DFT results

CH₃ on α-cristobalite SiO₂(101) with 2.4 trimethylsiloxy and 2.4 OH groups per nm² (coverage 0.61 per nm², reacted: CH4 (with H from the surface, unbound)) was studied in ωB97M-V//r2SCAN+rVV10 (remark: not checked against measurements; one of several forms of this termination; other products may be lower), where its ΔE_ads, reactive, from the gas phase (exothermic < 0) equals -0.42 eV. the reaction Ti(CH3CH(CH2)CH3)(N(CH3)2)2Cl* → Ti(N(CH3)2)2Cl* + CH3CH(CH2)CH3* on Al-terminated γ-TiAl(110) was studied in optB88-vdW//rev-vdW-DF2 (remark: this method puts whole depositions too far uphill), where its surface reaction energy ΔE, each adsorbate in its own cell equals -0.31 eV. Within r2SCAN+rVV10//rev-vdW-DF2, the NH(a) → H(a) + N(a) dissociation step on the Si-terminated NbSi₂(101̄2) facet (remark: not checked against measurements; the surface itself rearranges) is found to have a surface reaction energy ΔE, each adsorbate in its own cell of 0.20 eV. Within RPBE//rev-vdW-DF2, N2 adsorbed on Ru(0001) precovered with 1.3 PhEt per nm² (1.59 nm² cell, PhEt: ethylbenzene) (remark: the same calculation in rev-vdW-DF2 missed its lab check on clean surfaces) is found to have a binding energy to the surface (negative if bound) of -0.25 eV. Within r2SCAN + a Boltzmann size-effect model, D022 Al₃Hf (D0_22 structure, (101) single crystal, transport along [010], fully diffuse surface scattering (p = 0)) (remark: not checked against measurements; its bulk resistivity comes from a calculation that missed its lab check) is found to have an electrical resistivity at T = 295 K for a square cross-section interconnect line with 5 nm width of 44.5 μΩ-cm, an electrical resistivity at T = 295 K for a square cross-section interconnect line with 10 nm width of 26.9 μΩ-cm and an electrical resistivity at T = 295 K for a square cross-section interconnect line with 20 nm width of 17.8 μΩ-cm. Within r2SCAN+rVV10, the reaction [C4H10O3P]H* + Hf(MeCp)2Me(OMe) → [C4H10O3P]Hf(MeCp)2(OMe)* + CH4 (Hf(MeCp)2Me(OMe) = methoxo(methyl)bis(methylcyclopentadienyl)hafnium) at a full inhibitor layer of butylphosphonic acid (bound by BuPO3H2 + OH* → PC4H10O3* + H2O; 3.3 per nm²) on a-HfO₂ with an OH site density of 6.7 sites/nm² (lateral cell area: 1.19 nm²) (remark: one patch of a glass that a learned potential made) is found to have a q_B(reacting H, TS) from Bader charge analysis of 0.54 e, a q_B(reacting O, TS) from Bader charge analysis of -1.50 e, a q_B(reacting Hf, TS) from Bader charge analysis of 2.30 e and a q_B(reacting C, TS) from Bader charge analysis of -0.55 e. gaseous GeF(NH2)2⁺ (singlet, cation of: diamidofluorogermanium) was studied in ωB97X-D3(BJ), where its zero-point energy correction equals 1.493 eV, its minimum harmonic frequency ω_min equals 186 cm-1 and its ω_max (harmonic) equals 3696 cm-1. Zn on Al's site next to a vacancy of N in wurtzite AlN (space group P63mc) (in its lowest form at each charge) was studied in HSE06 (remark: not checked against measurements), where its change in defect formation energy at -1.5% volumetric strain under hydrostatic deformation, charge state +1, Fermi level at the VBM equals 109 meV, its change in defect formation energy at +1.5% volumetric strain under hydrostatic deformation, charge state +1, Fermi level at the VBM equals -117 meV, its change in defect formation energy at -2% biaxial strain in the (001) plane for charge state +1, with the Fermi level at the VBM equals -13 meV, its change in defect formation energy at +2% biaxial strain in the (001) plane for charge state +1, with the Fermi level at the VBM equals -89 meV, its strain-induced shift in formation energy for the lowest-energy defect orientation, uniaxial stress along [100], -1% strain, q = +1, E_F = E_VBM equals -6 meV and its strain-induced shift in formation energy for the lowest-energy defect orientation, uniaxial stress along [100], +1% strain, q = +1, E_F = E_VBM equals -16 meV.